formula & case & method & remark & result \\
\hline
a-HfO$_{2}$ slab with 6.7 surface OH per nm² & reaction [C6H6N]* + ZrCl4 → Cl* + [C6H6N]ZrCl3 at a full inhibitor layer of aniline (bound by aniline + OH* → C6H6N* + H2O; 4.2 per nm²), less one molecule per cell,, 1.19 nm² slab cell, gas phase at 10 Pa & transition-state theory on optB88-vdW//r²SCAN+rVV10 & not checked against measurements; from a constrained structure, not a true saddle; in the adsorbed product the ligand only bridges to the surface; one patch of a glass that a learned potential made; the constraint may raise the top; the products lie above the transition state; with estimated vibrations & log10 of net reaction events per site per second at 150 °C, disregarding competing reactions -3.6; log10 of net reaction events per site per second at 250 °C, disregarding competing reactions 0.5; log10 of net reaction events per site per second at 350 °C, disregarding competing reactions 1.9 \\
amorphous SiO2 with 4.1 OH per nm² & reaction O-H* + TiI4 → O-TiI3* + HI at a full inhibitor layer of (dimethylamino)trimethylsilane (bound by SiMe3(NMe2) + H* → SiC3H9* + C2H7N; 2.8 per nm²), 1.45 nm² cell, gas at 10 Pa & transition-state theory on ωB97M-V//r²SCAN+rVV10 & not checked against measurements; one patch of a glass that a learned potential made; the slab has a lower form; with estimated vibrations & E$_{a}$(from adsorbed state, 400 °C) in the Arrhenius rate law 2.15 eV; log10 k$_{fwd}$ (k$_{fwd}$ in s⁻¹, adsorbed reactant) at 400 °C -4.5; log10 of the reverse rate constant in s⁻¹ at 400 °C 5.1; log10 of the probability of reaction per gas-surface collision at 400 °C -18.8 \\
bare TiN(100) & reaction [C8H17O3P]H* + MoO2Cl2 → [C8H17O3P]MoOCl2(OH)* at a full inhibitor layer of octylphosphonic acid (bound by OctPO3H2 → PC8H18O3* + ½ H2; 5.0 per nm²), less one molecule per cell,, 1.78 nm² cell, gas at 10 Pa & transition-state theory on optB88-vdW//r²SCAN+rVV10 & not checked against measurements; a higher saddle may lie on the way; from a constrained structure, not a true saddle; its electronic state is in doubt; the product can fall back, so it assumes a further step that takes 1 s; the top may be a constrained point on the way into the layer; with estimated vibrations & log10 of net reaction events per site per second at 250 °C, disregarding competing reactions -1.1; log10 of net reaction events per site per second at 400 °C, disregarding competing reactions -3.6; log10 of net reaction events per site per second at 550 °C, disregarding competing reactions -5.5 \\
clean (111) facet of Pt & MoCl5 adsorbed on a full inhibitor layer of pyridine (bound by pyridine → C5H4N* + ½ H2; 4.2 per nm²), 1.67 nm² supercell & r²SCAN+rVV10 & the adsorbed precursor is ionized, so this holds only at about one per cell & minimum interatomic distance between Cl of the adsorbed molecule and H of the inhibitor layer 2.49 Å; height of the precursor's Mo relative to the undisturbed layer's topmost non-H atom 2.3 Å; Bader charge of the adsorbate -0.90 e \\
w-CoO(0001) with a bridging OH density of 5.7 × 10¹⁴ cm⁻² (Co native oxide model) & bis(ethylcyclopentadienyl)ruthenium adsorbed on a full inhibitor layer of 3-hexyne (bound by hexyne + H* → C6H11*; 2.8 per nm²), 1.40 nm² supercell & r²SCAN+rVV10 & not checked against measurements & energy change on adsorption of the intact molecule (negative if bound) -0.66 eV \\
bare TaN(100), cubic phase, distorted & full inhibitor layer of pyridine (bound by pyridine → C5H4N* + ½ H2), 1.54 nm² periodic slab, molecular surface concentration 5.2 nm⁻² & RPBE//r²SCAN+rVV10 & r2SCAN+rVV10 missed its lab check on layers' densities and losses; its electronic state is in doubt; r2SCAN+rVV10's magnetism here may be an artefact & mean ΔE$_{r}$ per molecule -0.19 eV \\
amorphous MoO$_{3}$ slab with a surface OH density of 4.1 per nm², modeling the native oxide on molybdenum & reaction [C5H4N]H* + HfCl4 → [C5H4N]HfCl3* + HCl at a full inhibitor layer of pyridine (bound by pyridine → C5H4N* + H*; 2.0 per nm²), less one molecule per cell,, 1.46 nm² supercell & rev-vdW-DF2//r²SCAN+rVV10 & not checked against measurements; a structure isn't fully relaxed; its electronic state is in doubt; one patch of a glass that a learned potential made & overall reaction energy, separated reactants to separated products 0.58 eV \\
clean (110) facet of W & (cyclopentadienyl)tris(dimethylamido)hafnium adsorbed on a full inhibitor layer of aniline (bound by aniline → C6H6N* + ½ H2; 2.7 per nm²), less one molecule per cell,, 1.48 nm² supercell & optB88-vdW//r²SCAN+rVV10 & not checked against measurements; its electronic state is in doubt & energy change on adsorption of the intact molecule (negative if bound) -1.27 eV \\